Compound & Space group & Functional & Result \\
\hline
CaCu5Y4 & P4/mmm, no. 123 & r2SCAN & Ca 3d projected DOS at the Fermi level (states/eV per Ca atom) 0.52; Y 4d projected DOS at the Fermi level (states/eV per Y atom) 0.77; Cu 3d projected DOS at the Fermi level (states/eV per Cu atom) 0.089 \\
Pt2Ti3Zn2 & Cmmm, no. 65 & r2SCAN & Ti 3d projected DOS at the Fermi level (states/eV per Ti atom) 0.81; Pt 5d projected DOS at the Fermi level (states/eV per Pt atom) 0.17; Zn 3d projected DOS at the Fermi level (states/eV per Zn atom) 0.014 \\
CaIn2 & Imma, no. 74 & r2SCAN & Ca 3d projected DOS at the Fermi level (states/eV per Ca atom) 0.32; In 5s projected DOS at the Fermi level (states/eV per In atom) 0.072; In 5p projected DOS at the Fermi level (states/eV per In atom) 0.25 \\
CuMg2Sr & Cmcm, no. 63 & r2SCAN & Sr 4d projected DOS at the Fermi level (states/eV per Sr atom) 0.83; Cu 3d projected DOS at the Fermi level (states/eV per Cu atom) 0.053 \\
CaCuPdY & Amm2, no. 38 & r2SCAN & Ca 3d projected DOS at the Fermi level (states/eV per Ca atom) 0.46; Y 4d projected DOS at the Fermi level (states/eV per Y atom) 1.04; Pd 4d projected DOS at the Fermi level (states/eV per Pd atom) 0.11; Cu 3d projected DOS at the Fermi level (states/eV per Cu atom) 0.062 \\
ZrP2 & I4/mcm & r2SCAN & Zr 4d projected DOS at the Fermi level (states/eV per Zr atom) 0.23; P 3p projected DOS at the Fermi level (states/eV per P atom) 0.087 \\
BHf4In2N & P-3m1, no. 164 & r2SCAN & Hf 5d projected DOS at the Fermi level (states/eV per Hf atom) 0.53; In 5s projected DOS at the Fermi level (states/eV per In atom) 0.028; In 5p projected DOS at the Fermi level (states/eV per In atom) 0.15; B 2p projected DOS at the Fermi level (states/eV per B atom) 0.10; N 2p projected DOS at the Fermi level (states/eV per N atom) 0.031 \\
AlCoIrZr & F-43m, no. 216 & r2SCAN & Zr 4d projected DOS at the Fermi level (states/eV per Zr atom) 0.29; Co 3d projected DOS at the Fermi level (states/eV per Co atom) 0.25; Ir 5d projected DOS at the Fermi level (states/eV per Ir atom) 0.24; Al 3p projected DOS at the Fermi level (states/eV per Al atom) 0.23 \\